According to ωB97M-V//r2SCAN+rVV10, the reaction Al(HCOO)* + HCOOH(g) → Al(HCOO)2* + H* (on O) at a top Al atom (originally bonded to 3 O) on amorphous Al2O3 at zero adsorbate coverage (periodic surface cell, 1.11 nm² in area) (remark: not checked against measurements; one patch of a glass that a learned potential made) has a reaction energy of the ligand's uptake of -2.68 eV.